1. In2Ga3As4Sb (space group R3m, No. 160), -2% biaxial strain in the (0001) plane: DFT-r2SCAN (remark: without LO-TO splitting) ω_max(Γ) 256 cm-1